DFT results

MoSi2(101) [I4/mmm]/BPO4(100) [I-4]
functional: r²SCAN+rVV10 with HSE06 band edges
remark: this method failed a lab check: a barrier's change between two metals on one substrate
E_c − E_F at the interface: 2.70 eV
E_F − E_v at the interface: 6.94 eV

monolayer MoSSe (Se side down) on PdBi2
functional: r²SCAN+rVV10 with HSE06 band edges
remark: this method failed a lab check: a barrier's change between two contacts, against spectra
E_c − E_F at the interface: 0.494 eV
E_F − E_v at the interface: 1.454 eV

TiRu(110) [Pm-3m]/Au2O3(010) [Fdd2]
functional: r²SCAN+rVV10 with HSE06 band edges
remark: this method failed a lab check: a barrier's change between two metals on one substrate
E_c − E_F at the interface: 0.86 eV
E_F − E_v at the interface: 1.65 eV

Fd-3m LaPt2(111) on Fm-3m Li2O(111)
functional: r²SCAN+rVV10 with HSE06 band edges
remark: this method failed a lab check: a barrier's change between two metals on one substrate
E_c − E_F at the interface: 1.52 eV
E_F − E_v at the interface: 5.15 eV

Ni3S2(01-12) [R32]/AlGa3N4(010) [Cm] [wurtzite (11-20)]
functional: r²SCAN+rVV10 with HSE06 band edges
remark: this method failed a lab check: a barrier's change between two metals on one substrate
E_c − E_F at the interface: 1.65 eV
E_F − E_v at the interface: 2.09 eV

Tl contact to BeTe(001)
functional: r²SCAN with HSE06 band edges
remark: this method failed a lab check: a barrier's change between two contacts on one III–V crystal; this method failed a lab check: a barrier's change between two nitrides or other such compounds on Si or Ge
E_c − E_F at the interface: 2.13 eV
E_F − E_v at the interface: 0.27 eV

LaZn5 contact to AlN(0001)
functional: r²SCAN with HSE06 band edges
remark: this method failed its lab check
E_c − E_F at the interface: 1.76 eV
E_F − E_v at the interface: 3.85 eV

Nb3Rh contact to InP(100)
functional: r²SCAN with HSE06 band edges
remark: this method failed its lab check
E_c − E_F at the interface: 0.34 eV
E_F − E_v at the interface: 1.00 eV